Calculated properties

formula & space group & system & theory & mean distance to the nearest neighbour [Å] & mean distance from the Pt site to its 8 nearest neighbours [Å] \\
\hline
Co2PtSi6 & Immm & at the lattice parameters of Co2NiSi6 & PBE & 2.286 & 2.428 \\